DFT results

## bare W(110), benzotriazole adsorbed, 1.13 nm² cell
r2SCAN+rVV10 results
closest approach of the molecule's C to any surface W atom: 2.20 Å
closest approach of the molecule's N to any surface W atom: 2.17 Å
maximum N-N bond elongation in the molecule upon adsorption: 13 %
net molecular charge in the adsorbed state (Bader partitioning): -1.95 e